Simulation summary

CoCl2 adsorbed on Co(0001) by detailed balance with unit sticking on rev-vdW-DF2 (remark: this method missed its lab check on binding energies) => log10 k_des(200 °C) in s⁻¹ -18.4, log10 k_des(300 °C) in s⁻¹ -12.3, log10 k_des(400 °C) in s⁻¹ -8.0
HCO* on CH₂CHCH₂-precovered Mo(110), 2.7 CH₂CHCH₂ nm⁻², A = 1.12 nm² by optB88-vdW//rev-vdW-DF2 (remark: the same calculation in rev-vdW-DF2 missed its lab check on clean surfaces) => formation energy relative to CH₄(g), H₂O(g) and H₂(g) 0.16 eV, adsorption energy difference from the bare surface (positive if weaker) 0.01 eV
In_n (n = 6) on O-precovered Ru(0001) (¼ ML O in hcp hollows, 2×2 periodicity), lowest-energy isomer identified, without surface reaction by r²SCAN+rVV10 (remark: this method missed its lab check; a larger cell may hold a lower, longer shape; the slab's magnetism may be an artefact) => island binding energy per atom with respect to well-separated adatoms (> 0 if bound) 0.09 eV, adatom detachment energy (one atom, final state an isolated adatom) 0.09 eV, per-atom atomisation energy of the adsorbed cluster into gas-phase atoms, leaving the clean slab 3.23 eV, ΔE of fission into supported clusters of size 4 and 2 0.04 eV, ΔE of fission into supported clusters of size 3 and 3 -0.08 eV
amorphous Al₂O₃ surface with an OH density of 7.2 nm⁻², reaction Ru(cymene)(chd) → Ru(cymene)* + chd (Ru(cymene)(chd) = (1,3-cyclohexadiene)(p-cymene)ruthenium), supercell area of 1.11 nm² by ωB97M-V//r²SCAN+rVV10 (remark: r2SCAN+rVV10 missed its lab check on barriers; a lower path may exist; crowded by its periodic images; one patch of a glass that a learned potential made; the products lie above the transition state; the saddle may be that of another motion; the slab has a lower form) => TS energy relative to separated reactants 0.18 eV
OH-terminated amorphous SiO₂ (4.1 OH nm⁻²), Sn atom (in C8H25N4Sn; bonded to 4 N, and to O of the surface) of reacted Sn(NMe2)4 (turned into C8H25N4Sn (with H from the slab, on O)), adsorption density 0.69 nm⁻² by r²SCAN on r²SCAN+rVV10 geometries (remark: one small patch, and a learned potential made the glass; the surface is metastable, as it has a lower form; other products may be lower) => Bader charge on Sn in the ground state 2.21 e, final-state Bader charge of Sn, including the core-hole charge 2.40 e, adsorbate Bader electron gain in the core-hole state (overstates charge transfer) 0.15
Si(110), with one H on each top Si atom, etch step H2O2(g) → H2O (near the surface, with no covalent bond to it) + O (on the site's own Si and its neighbour Si), with the surface's Si-Si parted (the first reaction of H2O2 near the Si-Si back bond of (*Si)(*SiH)2Si(OH)), 1.25 nm² cell by transition-state theory on rev-vdW-DF2//r²SCAN+rVV10 (remark: r2SCAN+rVV10 missed its lab check on barriers; another bond may react more easily) => log10 reaction rate (s⁻¹ per free site, from gas, 1 Torr, 25 °C) -1.8, log10 reaction rate (s⁻¹ per free site, from gas, 1 Torr, 250 °C) -0.2, log10 reaction rate (s⁻¹ per free site, from gas, 1 Torr, 600 °C) 0.8, log10 of the elementary-step rate constant in s⁻¹ from the adsorbed state at T = 25 °C 3.3, log10 of the elementary-step rate constant in s⁻¹ from the adsorbed state at T = 250 °C 7.1, log10 of the elementary-step rate constant in s⁻¹ from the adsorbed state at T = 600 °C 9.2
underdense amorphous InGaZnO₄ of density 5.53 g/cm³, Zn atom (bonded to 5 O; to 6 O without the defect; 2.47 Å from the defect) at an O vacancy (charge +2; the missing O was bonded to 1 In, 1 Ga and 2 Zn; nearest metals Ga at 2.4 Å, In at 2.5 Å, Zn at 2.5 Å, Zn at 2.8 Å and Ga at 3.2 Å) by DFT-r2SCAN (remark: not checked against measurements; a learned potential made the glass; without the cell's charged background, about 0.2 eV higher per unit of positive charge; with the core hole its sign may differ) => initial-state Zn 1s binding energy relative to the average for zinc in the defect-free film -0.15 eV, change in the atom's initial-state Zn 1s binding energy on introducing the defect 0.57 eV
Ti_n cluster (n = 2) on a 4H-SiC(0001) slab with all top Si atoms singly H-terminated, best structure found, including reacted configurations by HSE06+D3(BJ)//r²SCAN+rVV10 (remark: the same calculation in r2SCAN+rVV10 missed its lab check; it reacts with the surface, and a lower structure may well be missing) => island binding energy per atom with respect to well-separated adatoms (> 0 if bound) 1.67 eV, per-atom atomisation energy of the adsorbed cluster into gas-phase atoms, leaving the clean slab 3.12 eV
reaction Co(Me-amd)2* → Co(CH3NC(CH3)NCH2)(Me-amd)* + H* on Co/Si-terminated CoSi(100), Me-amd: N,N'-dimethylacetamidinate by rev-vdW-DF2 (remark: this method puts whole depositions too far uphill) => reaction energy at infinite separation of the adsorbed species 0.17 eV
hydroxylated monoclinic HfO2(001), with 7.6 bridging OH per nm², reaction O-H* + TaCl5 → O-TaCl4* + HCl (first ligand exchange), 1.06 nm² cell by RPBE//r²SCAN+rVV10 (remark: r2SCAN+rVV10 missed its lab check on barriers; a lower path may exist; other bonds change too) => reverse barrier height with respect to the products in their adsorbed state 0.60 eV
zinc-blende SiGe in F-43m, Sn on Ge's site next to interstitial F, an ordered alloy, charge +1, atom: Sn with 1 F at 2.13 Å and 3 Si at 2.50 to 2.52 Å, part of the defect by HSE06 ΔSCF on r²SCAN geometries (remark: such values missed their lab check, which had only other elements; the reference defect: metastable, as the same atoms form a lower defect; one k-point can split like atoms by about 0.3 eV) => Sn 3d XPS chemical shift vs. Sn on the Ge site (q = 0) 1.09 eV
Hf₀.₅Zr₀.₅O₂ in the tetragonal P42/nmc phase with 6.25% germanium substitution on the cation sublattice, polar-phase (111) in-plane lattice, ε_∥ = +2%, this phase in its lowest-energy epitaxial orientation, single quasirandom Hf₁₅Zr₁₅Ge₂O₆₄ supercell by HSE06 on r²SCAN+rVV10 geometries (remark: not checked against measurements; the tetragonal cell is distorted, and is tetragonal only on average) => calculated band gap (counting any defect levels) 5.87 eV